First-principles data

triclinic Ca3RuO5 in P-1; DFT (r2SCAN); cell volume per atom 13 Å^3/atom
orthorhombic TaW2N5 in Pbca; DFT (r2SCAN); cell volume per atom 11 Å^3/atom
tetragonal Ta2O5(CO2) in I4/mcm; r2SCAN+rVV10; cell volume per atom 14 Å^3/atom
monoclinic Ca2Fe2TaN5 in P21; hybrid DFT (HSE06); cell volume per atom 14 Å^3/atom